rev-vdW-DF2 gives the band of the C-C stretch of CH3 bonded to C (the lower in wavenumber of 2 such; one mode per cell) at the reacting site after the step O-H* + Ru(EtCp)(dmpd) → O-Ru(dmpd)* + EtCpH (dmpd = 2,4-dimethylpentadienyl) on hydroxylated α-cristobalite SiO2(101) (single silanols, 4.9 OH/nm²) (in-plane cell area of 1.6 nm²) (remark: such values missed their lab check in r2SCAN+rVV10; the product may have lower forms) a harmonic wavenumber of 860 cm-1.